Q: What does DFT (r2SCAN) give for InMn8V3 in No. 156?
A: The states at the Fermi level is 0.76 per eV per atom.

Task: estimate the r2SCAN+U result for Sr2InPuO6 in P21/c.
Answer: energy of formation -2.91 eV/atom

Q: What does DFT (r2SCAN) give for AgPd3Sc4 in No. 123?
A: The nearest neighbours (Sc–Pd) is 2.86 Å and the nearest neighbours (Sc–Ag) is 2.90 Å.

Q: What does r2SCAN + SOC give for GaAlSe2 in I4/mcm?
A: The valence spin splitting is 0.00 meV, the valence spin splitting coefficient α is 0.00 eV Å, the conduction spin splitting is 0.00 meV and the conduction spin splitting coefficient α is 0.00 eV Å.

Task: estimate the DFT (r2SCAN) result for Pd2FrF5 in No. 74.
Answer: net moment 0.00 μB/atom

Task: estimate the r2SCAN+U result for CoGdKO3 in No. 63.
Answer: other spins edge below the valence band top 0.56 eV and other spins edge above the conduction band bottom 1.17 eV

Q: What does r2SCAN+rVV10 give for C2H7GdO8S in P-1?
A: The elastic constant (C24) is 1.2 GPa, the elastic constant (C25) is 7.4 GPa, the elastic constant (C26) is -1.8 GPa, the elastic constant (C34) is 0.5 GPa, the elastic constant (C35) is 1.9 GPa and the elastic constant (C36) is -1.6 GPa.

Task: estimate the DFT (r2SCAN) result for FeIrSe4 in P21/c.
Answer: calculated band gap 0.00 eV

Task: estimate the r2SCAN+rVV10 result for TiUBa2S6 in No. 12.
Answer: nearest neighbours (Ti–S) 2.43 Å, nearest neighbours (U–S) 2.60 Å and nearest neighbours (Ba–S) 3.15 Å

Task: estimate the r2SCAN+rVV10 result for C13H23ClO in No. 4.
Answer: electron mass (along a) 0.71 m_e and electron mass (along b) 41 m_e

Q: What does DFT (r2SCAN) give for Pa2Os2In in P4/mbm?
A: The field gradient Vzz (In) is 6.70 ×10²¹ V/m², the field gradient's asymmetry (In) is 0.00, the quadrupole coupling size (In) is 125 MHz and the highest NQR line (In) is 20.8 MHz.

Task: estimate the DFT (r2SCAN) result for Zr3RhS6 in No. 148.
Answer: mean Bader basin volume (Rh) 15.2 Å³, mean Bader basin volume (Zr) 12.7 Å³ and mean Bader basin volume (S) 24.2 Å³

Q: What does DFT (r2SCAN) give for La2Mg4RuAg in Amm2 (remark: metallic, and in good metals electrons carry most of the heat)?
A: The electronic thermal conductivity by Wiedemann Franz at 300 K is 13 W/(m K), the bulk over shear modulus is 2.08, the longitudinal sound speed is 3.95 km/s, the transverse sound speed is 2.14 km/s, the mean sound speed is 2.38 km/s, the Debye temperature is 245 K and the minimum lattice thermal conductivity is 0.54 W/(m K).

Q: What does r2SCAN shifted to the HSE06 gap + SOC give for Pb2CN2Cl2 in No. 12?
A: The refractive index at 589 nm (at 19° from c) is 2.19, the refractive index at 589 nm (along b) is 2.25 and the refractive index at 589 nm (at 11° from a) is 2.73.

Q: What does r2SCAN+rVV10 give for C9H12O4 in No. 1?
A: The volume is 8.4 Å³/atom.

Task: estimate the DFT (r2SCAN) result for Co2MgLa5 in No. 71.
Answer: unscreened plasma energy of free electrons 3.12 eV, least unscreened plasma energy over polarisations 2.90 eV, lowest plasmon 10.20 eV, plasmonic quality −ε1/ε2 at 633 nm 0.26, sunlight absorbed by an opaque piece 37 % and daylight through a 10 nm film 24 %